Simulation summary

r²SCAN gives rubidium holmium copper sulfide (RbHo₂Cu₃S₅) (space group Cmcm) a normalized first moment of the occupied S 3p projected density of states about the VBM of -3.41 eV. r2SCAN+rVV10 gives CrSbSe₃ (chromium antimony triselenide) (space group Pnma) a normalized first moment of the occupied Se 4p projected density of states about the VBM of -2.91 eV. r2SCAN+rVV10 gives CmI₂Cl (space group C2/m) a normalized first moment of the occupied Cl 3p projected density of states about the VBM of -2.86 eV. r2SCAN+rVV10 gives potassium calcium aluminum telluride (KCaAlTe₃) (space group Cmcm) a normalized first moment of the occupied Te 5p projected density of states about the VBM of -1.76 eV.